DFT results

F6 K2 Na1 Zn1 (I4/m), Cd-on-Zn substitution (CdZn), 1-in-4 replacement by optB86b-vdW (remark: doubtful: it includes the strain energy of another functional's geometry) → substitution energy E$_{sub}$ 1.11 eV
F6 Tl2 Zr1 (10-10) (P-3m1), d$_{slab}$ = 15.8 Å by HSE06 hybrid DFT → calculated electronic band gap 6.35 eV
TiWCr2N2 (P4mm), C substituting for N (next to 1 Cr, 1 Ti and 4 W), 1 in 8 by MS0 (remark: doubtful: it includes the strain energy of another functional's geometry) → substitution energy E$_{sub}$ 0.80 eV
As1 Ga1 Na1 (001) (C2/m), d$_{slab}$ = 14.2 Å by HISS → IP 3.20 eV
Hf3Rh2CuGaAl2 (Cm), neutral Rh vacancy, 27-atom cell, from the pure elements by r²SCAN+SOC (remark: doubtful: it includes the strain energy of another functional's geometry) → defect formation energy 2.87 eV
Pt3 Rh1 Ru4 (110) (P4mm), d$_{slab}$ = 9.5 Å by r2SCAN meta-GGA → N(E) within ~0.2 eV of E$_F$ 1.222 states/eV per atom
Al3 Co4 Ge1 (Pmmm), neutral antisite Ge on the Al sublattice (GeAl) (next to 6 Al and 8 Co), 32 atoms/cell by DFT (PBEsol) → N(E) within ~0.4 eV of E$_F$ 0.520 states/eV per atom, spin polarization near E$_F$ 25.61 %, net μ$_{spin}$ per cell 6.591 Bohr magnetons, largest single-site spin moment (m$_{max}$) 0.493 Bohr magnetons
Ni3 Ta2 Zn1 (P6$_3$/mmc), Mo-on-Ta substitution (MoTa), 1-in-12 replacement by HSE06 hybrid DFT (remark: doubtful: the cells may differ in a second way, such as a distortion that only some of them made, so their differences needn't come from the stated change) → N(E) within ~0.4 eV of E$_F$ 0.662 states/eV per atom
Al4 Ni2 Pt1 Ru1 (P4/mmm), Cu-on-Ni substitution (CuNi) (site 1 of 2), 1-in-8 replacement by optB86b-vdW (remark: doubtful: it includes the strain energy of another functional's geometry) → substitution energy E$_{sub}$ 0.84 eV
O9 Sn1 Sr3 Ti2 (P-3m1) by r2SCAN meta-GGA → unit-cell edge length a 5.596 Å, c-axis lattice parameter 6.862 Å
Ru4Rh5 (I4/mmm), (100) surface, 8.0 Å film by HSE06 hybrid DFT → work function Φ 4.28 eV
Ni (Fm-3m), (111) surface, 6.0 Å film by r2SCAN meta-GGA → largest single-site spin moment (m$_{max}$) 0.884 Bohr magnetons
Pd5 Sc1 Te1 (P4/mmm) by r²SCAN-L → N(E) within ~0.4 eV of E$_F$ 0.377 states/eV per atom
P1 Ru1 S1 (100) (P2$_1$/c), d$_{slab}$ = 16.0 Å by rev-vdW-DF2 (remark: doubtful: it includes the strain energy of another functional's geometry) → surface energy γ 1.55 J/m²
InAlSb2 (P-4m2), neutral Sb vacancy (next to 4 Al), 32-atom cell, from the pure elements by r2SCAN meta-GGA → defect formation energy 4.03 eV
Al1 Ga7 N6 P2 (Cm), S-on-P substitution (SP) (next to 1 Al and 3 Ga), 1-in-4 replacement by HSE06 hybrid DFT → substitution energy E$_{sub}$ 0.22 eV